First-principles data

According to transition-state theory on HSE06-D3(BJ)//r2SCAN+rVV10, (cyclopentadienyl)trimethoxohafnium adsorbed on a full inhibitor layer of bis(dimethylamino)dimethylsilane (bound by SiMe2(NMe2)2 + H* → SiC4H12N* + C2H7N; 2.1 per nm²) on amorphous SiO2 film surface with an areal OH density of 4.1/nm² (supercell area 1.45 nm², p_gas = 10 Pa) (remark: not checked against measurements; one patch of a glass that a learned potential made; the slab has a lower form; with estimated vibrations) has a log10 of the equilibrium site occupancy (fraction of sites) by the intact molecule at 250 °C, neglecting reactions of -7.9.